{"compound": "InGaSSe", "space_group": "R3m", "system": "2D form, 1 layer", "method": "PBE+D4", "remark": "doubtful", "electron affinity [eV]": 4.6}
{"compound": "Si2CO2", "space_group": "I-4m2", "system": "2D form, 1 layer", "method": "revPBE+D3(BJ)", "electron affinity [eV]": 4.3}
{"compound": "HfPt3S3Te2Se3", "system": "2D form", "method": "DFT (PBE)", "remark": "doubtful", "electron affinity [eV]": 4.6}
{"compound": "LaY3O6 (lanthanum yttrium oxide)", "space_group": "Cm", "system": "(010) surface, 3.7 Å film", "method": "DFT (PBE)", "electron affinity [eV]": 1.8}
{"compound": "LiOH", "space_group": "P4/nmm", "system": "2D form, 1 layer", "method": "PBE+D3(BJ)", "electron affinity [eV]": 1.2}
{"compound": "Mg2SnSiN4(100) surface", "space_group": "I-4", "system": "9.4 Å film", "method": "PBE+D3", "electron affinity [eV]": 5.1}
{"compound": "Ga6Te3SeS2", "system": "2D form", "method": "DFT (PBEsol)", "remark": "doubtful", "electron affinity [eV]": 4.3}
{"compound": "Si(001) surface", "system": "15.0 Å film, hydrogen-capped", "method": "DFT (PBE)", "electron affinity [eV]": 3.9}